DFT results

compound & symmetry & functional & remark & ΔEf [eV per atom] & experimental value \\
\hline
HfCl3 (hafnium chloride) & P63/mcm & rev-vdW-DF2 & - & -1.9 & HfCl3 (phase not stated): formation enthalpy = -195 kcal/mol (298 K) \\
W2ReO9 (tungsten rhenium oxide) & P-3m1 & r2SCAN+rVV10 & doubtful: it includes the strain energy of another functional's geometry & -2.1 & - \\
Cl2GeP2Zn2 & C2 & PET-OMat-S+D3(BJ) (machine-learned potential) & - & -0.4 & - \\
LaLuY2O6 (lanthanum lutetium yttrium oxide) & I-42m & DFT-LDA & doubtful: it includes the strain energy of another functional's geometry & -3.6 & - \\